Simulation summary

binary-encounter-Bethe (BEB) theory on Hartree-Fock orbitals with an ωB97M-V threshold gives gaseous AlMe2(nPr) (name: dimethyl(propyl)aluminium) (remark: not checked against measurements) a total electron impact ionisation cross-section at 70 eV of 17.4 Å², a total electron impact ionisation cross-section at 100 eV of 16.7 Å², a total electron impact ionisation cross-section at 200 eV of 13.0 Å², a total electron impact ionisation cross-section at 500 eV of 7.46 Å² and a total electron impact ionisation cross-section at 1000 eV of 4.49 Å².
binary-encounter-Bethe (BEB) theory on Hartree-Fock orbitals with an ωB97M-V threshold gives gaseous SiMeEt (name: ethyl(methyl)silicon) (remark: not checked against measurements) a total electron impact ionisation cross-section at 70 eV of 12.4 Å², a total electron impact ionisation cross-section at 100 eV of 11.8 Å², a total electron impact ionisation cross-section at 200 eV of 8.98 Å², a total electron impact ionisation cross-section at 500 eV of 5.11 Å² and a total electron impact ionisation cross-section at 1000 eV of 3.06 Å².
binary-encounter-Bethe (BEB) theory on Hartree-Fock orbitals with an ωB97M-V threshold predicts that gaseous GaMe2(NH2) (name: amidodimethylgallium) (remark: not checked against measurements) has a total electron impact ionisation cross-section at 70 eV of 11.5 Å², a total electron impact ionisation cross-section at 100 eV of 11.3 Å², a total electron impact ionisation cross-section at 200 eV of 9.14 Å², a total electron impact ionisation cross-section at 500 eV of 5.56 Å² and a total electron impact ionisation cross-section at 1000 eV of 3.46 Å².
binary-encounter-Bethe (BEB) theory on Hartree-Fock orbitals with an ωB97M-V threshold gives gaseous LuMe3 (name: trimethyllutetium) (remark: not checked against measurements; Hartree-Fock's electronic state may differ from DFT's) a total electron impact ionisation cross-section at 70 eV of 14.2 Å², a total electron impact ionisation cross-section at 100 eV of 13.7 Å², a total electron impact ionisation cross-section at 200 eV of 11.0 Å², a total electron impact ionisation cross-section at 500 eV of 6.76 Å² and a total electron impact ionisation cross-section at 1000 eV of 4.30 Å².
binary-encounter-Bethe (BEB) theory on Hartree-Fock orbitals with an ωB97M-V threshold gives gaseous PH2(tBu) (name: (tert-butyl)phosphine) (remark: not checked against measurements) a total electron impact ionisation cross-section at 70 eV of 14.8 Å², a total electron impact ionisation cross-section at 100 eV of 14.3 Å², a total electron impact ionisation cross-section at 200 eV of 11.1 Å², a total electron impact ionisation cross-section at 500 eV of 6.38 Å² and a total electron impact ionisation cross-section at 1000 eV of 3.84 Å².
binary-encounter-Bethe (BEB) theory on Hartree-Fock orbitals with an ωB97M-V threshold gives gaseous PPhCl2 (name: dichloro(phenyl)phosphine) (remark: not checked against measurements) a total electron impact ionisation cross-section at 70 eV of 21.1 Å², a total electron impact ionisation cross-section at 100 eV of 20.4 Å², a total electron impact ionisation cross-section at 200 eV of 16.0 Å², a total electron impact ionisation cross-section at 500 eV of 9.25 Å² and a total electron impact ionisation cross-section at 1000 eV of 5.58 Å².
binary-encounter-Bethe (BEB) theory on Hartree-Fock orbitals with an ωB97M-V threshold gives gaseous Rh(SiH3) (name: (silyl)rhodium) (remark: not checked against measurements; Hartree-Fock's electronic state may differ from DFT's) a total electron impact ionisation cross-section at 70 eV of 10.3 Å², a total electron impact ionisation cross-section at 100 eV of 9.85 Å², a total electron impact ionisation cross-section at 200 eV of 7.71 Å², a total electron impact ionisation cross-section at 500 eV of 4.52 Å² and a total electron impact ionisation cross-section at 1000 eV of 2.74 Å².
binary-encounter-Bethe (BEB) theory on Hartree-Fock orbitals with an ωB97M-V threshold predicts that gaseous Sn(OH)(dmamp) (name: (1-dimethylamino-2-methyl-2-propoxo)(hydroxo)tin) (remark: not checked against measurements) has a total electron impact ionisation cross-section at 70 eV of 24.1 Å², a total electron impact ionisation cross-section at 100 eV of 23.7 Å², a total electron impact ionisation cross-section at 200 eV of 19.1 Å², a total electron impact ionisation cross-section at 500 eV of 11.3 Å² and a total electron impact ionisation cross-section at 1000 eV of 6.88 Å².
binary-encounter-Bethe (BEB) theory on Hartree-Fock orbitals with an ωB97M-V threshold predicts that gaseous MeNH2 (name: methylamine) (remark: not checked against measurements) has a total electron impact ionisation cross-section at 70 eV of 5.67 Å², a total electron impact ionisation cross-section at 100 eV of 5.58 Å², a total electron impact ionisation cross-section at 200 eV of 4.48 Å², a total electron impact ionisation cross-section at 500 eV of 2.64 Å² and a total electron impact ionisation cross-section at 1000 eV of 1.60 Å².
binary-encounter-Bethe (BEB) theory on Hartree-Fock orbitals with an ωB97M-V threshold predicts that gaseous P(SiH3)3 (name: tris(silyl)phosphine) (remark: not checked against measurements) has a total electron impact ionisation cross-section at 70 eV of 16.3 Å², a total electron impact ionisation cross-section at 100 eV of 15.1 Å², a total electron impact ionisation cross-section at 200 eV of 11.1 Å², a total electron impact ionisation cross-section at 500 eV of 6.11 Å² and a total electron impact ionisation cross-section at 1000 eV of 3.61 Å².
binary-encounter-Bethe (BEB) theory on Hartree-Fock orbitals with an ωB97M-V threshold predicts that gaseous MoO2I2 (name: diiododioxomolybdenum) (remark: not checked against measurements; Hartree-Fock's electronic state may differ from DFT's) has a total electron impact ionisation cross-section at 70 eV of 15.1 Å², a total electron impact ionisation cross-section at 100 eV of 14.5 Å², a total electron impact ionisation cross-section at 200 eV of 11.4 Å², a total electron impact ionisation cross-section at 500 eV of 6.67 Å² and a total electron impact ionisation cross-section at 1000 eV of 4.05 Å².
binary-encounter-Bethe (BEB) theory on Hartree-Fock orbitals with an ωB97M-V threshold gives gaseous Si(NH2)(OMe) (name: amido(methoxo)silicon) (remark: not checked against measurements) a total electron impact ionisation cross-section at 70 eV of 9.89 Å², a total electron impact ionisation cross-section at 100 eV of 9.66 Å², a total electron impact ionisation cross-section at 200 eV of 7.71 Å², a total electron impact ionisation cross-section at 500 eV of 4.55 Å² and a total electron impact ionisation cross-section at 1000 eV of 2.76 Å².
binary-encounter-Bethe (BEB) theory on Hartree-Fock orbitals with an ωB97M-V threshold predicts that gaseous WOCl2 (name: dichlorooxotungsten) (remark: not checked against measurements; Hartree-Fock's electronic state may differ from DFT's; a ground state's spin is unsure) has a total electron impact ionisation cross-section at 70 eV of 11.1 Å², a total electron impact ionisation cross-section at 100 eV of 10.9 Å², a total electron impact ionisation cross-section at 200 eV of 8.82 Å², a total electron impact ionisation cross-section at 500 eV of 5.25 Å² and a total electron impact ionisation cross-section at 1000 eV of 3.20 Å².
binary-encounter-Bethe (BEB) theory on Hartree-Fock orbitals with an ωB97M-V threshold predicts that gaseous Ge(OEt)3 (name: triethoxogermanium) (remark: not checked against measurements) has a total electron impact ionisation cross-section at 70 eV of 22.7 Å², a total electron impact ionisation cross-section at 100 eV of 22.6 Å², a total electron impact ionisation cross-section at 200 eV of 18.5 Å², a total electron impact ionisation cross-section at 500 eV of 11.0 Å² and a total electron impact ionisation cross-section at 1000 eV of 6.74 Å².
binary-encounter-Bethe (BEB) theory on Hartree-Fock orbitals with an ωB97M-V threshold predicts that gaseous WO(NH2) (name: amidooxotungsten) (remark: not checked against measurements; Hartree-Fock's electronic state may differ from DFT's) has a total electron impact ionisation cross-section at 70 eV of 8.63 Å², a total electron impact ionisation cross-section at 100 eV of 8.52 Å², a total electron impact ionisation cross-section at 200 eV of 6.97 Å², a total electron impact ionisation cross-section at 500 eV of 4.21 Å² and a total electron impact ionisation cross-section at 1000 eV of 2.58 Å².
binary-encounter-Bethe (BEB) theory on Hartree-Fock orbitals with an ωB97M-V threshold predicts that gaseous WHCl2 (name: dichlorohydridotungsten) (remark: not checked against measurements; Hartree-Fock's electronic state may differ from DFT's) has a total electron impact ionisation cross-section at 70 eV of 11.2 Å², a total electron impact ionisation cross-section at 100 eV of 10.8 Å², a total electron impact ionisation cross-section at 200 eV of 8.45 Å², a total electron impact ionisation cross-section at 500 eV of 4.90 Å² and a total electron impact ionisation cross-section at 1000 eV of 2.95 Å².
binary-encounter-Bethe (BEB) theory on Hartree-Fock orbitals with an ωB97M-V threshold predicts that gaseous GeMe3I (name: iodotrimethylgermane) (remark: not checked against measurements) has a total electron impact ionisation cross-section at 70 eV of 17.7 Å², a total electron impact ionisation cross-section at 100 eV of 16.6 Å², a total electron impact ionisation cross-section at 200 eV of 12.5 Å², a total electron impact ionisation cross-section at 500 eV of 7.02 Å² and a total electron impact ionisation cross-section at 1000 eV of 4.19 Å².
binary-encounter-Bethe (BEB) theory on Hartree-Fock orbitals with an ωB97M-V threshold predicts that gaseous TaO (name: tantalum monoxide) (remark: not checked against measurements; Hartree-Fock's electronic state may differ from DFT's) has a total electron impact ionisation cross-section at 70 eV of 6.59 Å², a total electron impact ionisation cross-section at 100 eV of 6.29 Å², a total electron impact ionisation cross-section at 200 eV of 4.96 Å², a total electron impact ionisation cross-section at 500 eV of 2.94 Å² and a total electron impact ionisation cross-section at 1000 eV of 1.79 Å².
binary-encounter-Bethe (BEB) theory on Hartree-Fock orbitals with an ωB97M-V threshold gives gaseous RhBr(CO) (name: bromo(carbonyl)rhodium) (remark: not checked against measurements; Hartree-Fock's electronic state may differ from DFT's) a total electron impact ionisation cross-section at 70 eV of 11.9 Å², a total electron impact ionisation cross-section at 100 eV of 11.6 Å², a total electron impact ionisation cross-section at 200 eV of 9.31 Å², a total electron impact ionisation cross-section at 500 eV of 5.57 Å² and a total electron impact ionisation cross-section at 1000 eV of 3.41 Å².
binary-encounter-Bethe (BEB) theory on Hartree-Fock orbitals with an ωB97M-V threshold predicts that gaseous OsI2 (name: osmium diiodide) (remark: not checked against measurements; its ionization threshold is unsure; Hartree-Fock's electronic state may differ from DFT's) has a total electron impact ionisation cross-section at 70 eV of 14.8 Å², a total electron impact ionisation cross-section at 100 eV of 13.7 Å², a total electron impact ionisation cross-section at 200 eV of 10.3 Å², a total electron impact ionisation cross-section at 500 eV of 5.78 Å² and a total electron impact ionisation cross-section at 1000 eV of 3.45 Å².
binary-encounter-Bethe (BEB) theory on Hartree-Fock orbitals with an ωB97M-V threshold gives gaseous SbH2(OMe) (name: dihydrido(methoxo)antimony) (remark: not checked against measurements) a total electron impact ionisation cross-section at 70 eV of 9.25 Å², a total electron impact ionisation cross-section at 100 eV of 8.90 Å², a total electron impact ionisation cross-section at 200 eV of 6.95 Å², a total electron impact ionisation cross-section at 500 eV of 4.04 Å² and a total electron impact ionisation cross-section at 1000 eV of 2.43 Å².
binary-encounter-Bethe (BEB) theory on Hartree-Fock orbitals with an ωB97M-V threshold gives gaseous PMe2(OSiMe3) (name: dimethyl(trimethylsiloxy)phosphine) (remark: not checked against measurements) a total electron impact ionisation cross-section at 70 eV of 22.0 Å², a total electron impact ionisation cross-section at 100 eV of 21.4 Å², a total electron impact ionisation cross-section at 200 eV of 16.8 Å², a total electron impact ionisation cross-section at 500 eV of 9.79 Å² and a total electron impact ionisation cross-section at 1000 eV of 5.91 Å².
binary-encounter-Bethe (BEB) theory on Hartree-Fock orbitals with an ωB97M-V threshold predicts that gaseous AlH(NH2)2 (name: diamidohydridoaluminium) (remark: not checked against measurements) has a total electron impact ionisation cross-section at 70 eV of 8.45 Å², a total electron impact ionisation cross-section at 100 eV of 8.15 Å², a total electron impact ionisation cross-section at 200 eV of 6.39 Å², a total electron impact ionisation cross-section at 500 eV of 3.71 Å² and a total electron impact ionisation cross-section at 1000 eV of 2.24 Å².
binary-encounter-Bethe (BEB) theory on Hartree-Fock orbitals with an ωB97M-V threshold gives gaseous SiH3(hmds) (name: (bis(trimethylsilyl)amino)silane) (remark: not checked against measurements) a total electron impact ionisation cross-section at 70 eV of 29.0 Å², a total electron impact ionisation cross-section at 100 eV of 27.9 Å², a total electron impact ionisation cross-section at 200 eV of 21.7 Å², a total electron impact ionisation cross-section at 500 eV of 12.5 Å² and a total electron impact ionisation cross-section at 1000 eV of 7.53 Å².